We ran PET-OMAD-S (machine-learned potential) on hexagonal Cd5Mg in P-62m, no. 189 (remark: doubtful: it relaxed to a cell whose proportions differ from the given one's by over 8%) and found that its volume is 20.5 Å³ per atom.